{"formula": "La2NiCuO6", "case": "(11-20) film, about 11 Å thick, with S for the outermost O", "xc": "HSE", "work function [eV]": 6.79}
{"formula": "LaIrAs2", "sg": "R-3m", "case": "(11-20) surface, 8.1 Å film", "xc": "optB88-vdW", "remark": "doubtful", "density of states within about 0.2 eV of the Fermi level [states/eV per atom]": 0.473}
{"formula": "Mn2SnS6", "sg": "C2/m, no. 12", "xc": "DFT-LDA", "remark": "doubtful: it includes the strain energy of another functional's geometry", "formation energy [eV/atom]": -0.51}
{"formula": "Mg6STe4Se", "sg": "C2", "xc": "HSE", "remark": "doubtful: the cell and its end members may not have kept one structure", "energy of mixing from Mg6SSe5 and Mg6STe5 in the C2/m structure [meV/atom]": 12.27}